With DD-PBE0 on HSE06 geometries, we obtain for the Lu–Li complex (Lu_Hf–Liᵢ) in baddeleyite-type hafnium oxide (charge +1, spin 1/2, about C1 symmetry, nucleus: O with 3 Hf at 2.05 to 2.15 Å, 2.7 Å from the atom with the most spin) a ¹⁷O hyperfine coupling (Axx + Ayy + Azz)/3 of -6.89 MHz, an A_dip(¹⁷O) (A∥ = A_iso + 2A_dip) of -8.65 MHz, a ¹⁷O nuclear quadrupole coupling e²Qq/h of 0.78 MHz and a ∫(ρ↑ − ρ↓) dV over the atom's Voronoi cell of 0.049 electrons.